Simulation summary

Calculations on rhombohedral As7Ga5In2 [R3m, rhombohedral] with PET-OMat-S+D3(BJ) (machine-learned potential) yield a Hill shear modulus of 32.25 GPa, a Young's modulus E in the Hill approximation of 82.20 GPa, a second-order elastic constant C11 of 107.5 GPa, a second-order elastic constant C12 of 38.39 GPa, a second-order elastic constant C13 of 32.90 GPa and a second-order elastic constant C33 of 123.4 GPa.